First-principles data

## AuCuPdSn [Ama2]
r2SCAN results
ΔEf: -0.18 eV atom⁻¹